DFT results

| Compound | System | Method | Remark | Gallium-71 quadrupolar coupling C_Q [MHz] |
|---|---|---|---|---|
| low-density non-crystalline InGaZnO₄ (mass density 4.75 g/cm³) | Ga atom (bonded to 4 O; 3.19 Å from the defect) at interstitial H (charge -1; as H on metal; nearest metals In at 1.9 Å, In at 1.9 Å, Ga at 3.2 Å, Ga at 3.2 Å and Zn at 3.3 Å) | HSE06 on r²SCAN geometries | such values missed their lab check; a learned potential made the glass; usually not the lowest form at this charge; includes a lasting rearrangement of the glass | 16.9 |